{"compound": "a-In-Zn-O (cation ratio In:Zn = 2:1)", "system": "In atom (neighbours O at 2.07, 2.13, 2.15, 2.23 and 2.24 Å; nearest metal Zn at 3.03 Å; 2.29 Å from the defect) at an O vacancy (charge +1; the missing O was bonded to 3 In; nearest metals In at 1.8 Å, In at 2.3 Å, In at 3.4 Å, In at 3.6 Å and In at 3.7 Å)", "method": "HSE06 on r2SCAN geometries", "remark": "not checked against measurements; a learned potential made the glass; it may ionize in a larger cell; this method's Ga and In couplings were 30 to 70% too small in two measured radicals; the isotropic part lacks core polarization; this form is never the stable one in HSE06", "isotropic part of the ¹¹⁵In hyperfine tensor [MHz]": 712, "¹¹⁵In A-tensor principal value (smallest by absolute value) [MHz]": 675, "middle eigenvalue of the In-115 hyperfine matrix (ordered by magnitude) [MHz]": 678, "principal value of A(¹¹⁵In) with the largest magnitude [MHz]": 783}
{"compound": "amorphous In-Ga-Zn-O (In:Ga:Zn = 4:1:1)", "system": "In atom (neighbours O at 2.03, 2.10, 2.14, 2.24 and 2.35 Å; nearest metal In at 2.83 Å; 2.26 Å from the defect) at an O vacancy (charge +1; the missing O was bonded to 3 In; nearest metals In at 1.8 Å, In at 2.3 Å, In at 2.7 Å, In at 3.8 Å and In at 3.9 Å)", "method": "r2SCAN", "remark": "not checked against measurements; a learned potential made the glass; it may ionize in a larger cell; this method's Ga and In couplings were 30 to 70% too small in two measured radicals; the isotropic part lacks core polarization; this form is never the stable one in HSE06", "isotropic part of the ¹¹⁵In hyperfine tensor [MHz]": 1235, "¹¹⁵In A-tensor principal value (smallest by absolute value) [MHz]": 1201, "middle eigenvalue of the In-115 hyperfine matrix (ordered by magnitude) [MHz]": 1203, "principal value of A(¹¹⁵In) with the largest magnitude [MHz]": 1301}